Simulation summary

- clean Si(001) 2×1, neutral Ge atom on Si's site, surface supercell of 2.36 nm²: r2SCAN+rVV10 mean distance from germanium in the sixth atomic layer to its bonded host neighbours 2.39 Å, mean length of the Ge atom's bonds to the host (in the ninth atomic layer) 2.39 Å